DFT results

Within HISS, FrScSe2 (P63/mmc) is found to have a calculated widest gap near the Fermi level of 2.637 eV and a calculated gap between filled and empty levels of 2.637 eV.
Hf4CuGa (P4/mcc) was studied in PET-OMat-S (machine-learned potential), where its bulk modulus equals 111 GPa.
Pb replacing P (site 1 of 4) in CrSi4P4 (P1) (on 1 of 16 sublattice sites) was studied in TASK (remark: doubtful: the average over energy may be far from the value at the Fermi level itself, and can even change the other way), where its spin polarisation near the Fermi level equals -83.96 %.
Si replacing P in InGaPSb (P3m1) (on 1 of 9 sublattice sites) was studied in PET-MAD-S 1.6+D3(BJ) (machine-learned potential), where its substitution energy equals 1.26 eV.